Computed values

TiVGe(001) (space group Pnma), 4.0 Å film by PBEsol -> average DOS within approximately ±0.2 eV of the Fermi level 1.258 states/eV per atom
Ba₂HfSe₄ (space group P2₁/m) by LDA (remark: doubtful: it includes the strain energy of another functional's geometry) -> E_f -1.68 eV/atom
CsSrBr3 (space group R3c), (11-20) surface, 12.5 Å film by PBEsol -> valence band maximum below the vacuum level 6.52 eV
Ti3Ni (space group Pm-3n), Co substituting for Ni, 1 in 8 by r2SCAN -> lattice parameter a 4.914 Å, mean dopant-site bond length (CN = 12) 2.732 Å, relative variation of the volume per atom -0.179 %